Formula; Space group; System; Method; Cell volume per atom [Å3/atom]
Cd4TeSSe2; P3m1; 2 + 2 superlattice; PET-OMat-S (machine-learned potential); 30.4